Computed values

## TiTa2NbC4 (I-4m2), (100) surface, 8.8 Å film
HSE06 results
theoretical Eg: 0.00 eV

## SrAgBi (P63mc), (11-20) surface, 4.9 Å film
HISS results
theoretical Eg: 0.70 eV